With rev-vdW-DF2, we obtain for Ta(HCl)NCl adsorbed on N-terminated ε-TaN(10-11) (remark: some starts fell apart, so it may be short-lived) a r(Ta–N) within the adsorbate of 1.96 angstrom.